Task: estimate the HISS result for V_O with 2 N substituting for 2 adjacent O, near the amorphous Al<sub>2</sub>O<sub>3</sub>/amorphous SiO<sub>2</sub> interface (a-Al<sub>2</sub>O<sub>3</sub> side of interface 1, d = 0.6 Å) (remark: one site in one model; includes a wider rearrangement of the stack; the same calculation in HSE06 missed its lab check).
Answer: ε(0/-1) − E<sub>VBM</sub>, a-Al<sub>2</sub>O<sub>3</sub> 5.07 eV